Computed values

Compound & Symmetry & Case & Theory & Remark & Result \\
\hline
Pt2Ge2TeSe & P21 & -2% uniaxial strain along [010] & PBEsol & doubtful: the gap is so narrow that the bands may be inverted & CBM effective mass 0.26 m_e \\
SnPbGe2 & Pmn21 & - & SevenNet-0 (machine-learned potential) & - & ΔE relative to the Pmc21 configuration 7.780 meV/atom \\